Calculated properties

tetragonal GeSi2 in I-4m2, uniaxially strained by +2.4% along [001], zero transverse strain; PBE0; calculated band gap: 1.69 eV